gas-phase reaction Zn(NMe2)2 + HF → ZnF(NMe2) + HNMe2 by ωB97M-V//PBE0-D3(BJ) (remark: not checked against measurements) -> reaction enthalpy at 298 K -59.6 kJ mol⁻¹, reaction free energy at 298 K and 1 bar -70 kJ mol⁻¹, reaction free energy at 500 K and 1 bar -79 kJ mol⁻¹, reaction free energy at 700 K and 1 bar -88 kJ mol⁻¹
the gas-phase reaction GaMe2(NHiPr) → GaMe2(NH2) + propene by r2SCAN-D4//PBE0-D3(BJ) (remark: not checked against measurements) -> reaction enthalpy at 298 K 68.3 kJ mol⁻¹